C9H5N [P-1], external pressure of 2 GPa
functional: r2SCAN+rVV10
directional harmonic mean hole mass ⟨1/mh*⟩⁻¹: 2.785 m0